Q: What does HSE06-D3(BJ)//r²SCAN+rVV10 give for the reaction O-H* + Ru(EtCp)(dmpd) → O-Ru(dmpd)* + EtCpH (Ru(EtCp)(dmpd) = (2,4-dimethylpentadienyl)(ethylcyclopentadienyl)ruthenium) on β-Si3N4(0001) with 6.0 OH and 6.0 NH per nm² (1.50 nm² cell) (remark: not checked against measurements; the slab has a lower form)?
A: The final-state energy with products adsorbed, relative to reactants at infinite separation is 0.46 eV, the ΔE_rxn (separated reactants → separated products) is 1.51 eV and the energy required to desorb the gaseous product is 1.05 eV.

Task: estimate the DFT (r2SCAN) result for Li interstitial in a-Sc₂O₃ (charge state q = +1, arithmetic mean over cells) (remark: not checked against measurements; a learned potential made the glass).
Answer: barrier to diffuse 10 Å from its lowest-energy site 1.31 eV

Task: estimate the transition-state theory on rev-vdW-DF2//r²SCAN+rVV10 result for the reaction [C5HF6O2]* + MoCl5 → Cl* + [C5HF6O2]MoCl4* at a full inhibitor layer of hexafluoroacetylacetone (enol) (bound by Hhfac + OH* → C5HO2F6* + H2O; 2.7 per nm²) on amorphous Al₂O₃ surface with an OH density of 7.2 nm⁻² (in-plane cell area 1.11 nm², pressure of the gas 10 Pa) (remark: not checked against measurements; from a constrained structure, not a true saddle; one patch of a glass that a learned potential made; the final products' energy is unknown; the slab has a lower form; with estimated vibrations).
Answer: log10 of the net turnover frequency in s⁻¹ at 250 °C, neglecting competing reactions -34.8, log10 of the net turnover frequency in s⁻¹ at 400 °C, neglecting competing reactions -27.6 and log10 of the net turnover frequency in s⁻¹ at 550 °C, neglecting competing reactions -23.0

Task: estimate the DFT-PBEsol result for perovskite CaTiO3 with 4 La for Ca and 4 Ga for Ti in 8 formula units (one quasi-random cell, stress-free, space group P1, pseudocubic axes a ≤ b ≤ c, single domain at 0 K and fixed strain) (remark: the same calculation in r2SCAN+rVV10 missed its lab check; the perovskite cell's tilts and polarity may come from its cation order; the cell is polar, so this may be a frozen ferroelectric's response; r2SCAN+rVV10 overestimates undoped CaTiO3's permittivity).
Answer: static relative permittivity ε_r (lowest principal value) 44.5, second-largest principal static dielectric constant 67.0 and maximum principal static relative permittivity 115